{"formula": "Sc2Zr2Ag", "sg": "I4/mmm", "xc": "HSE06", "volume [Å³/atom]": 22.4}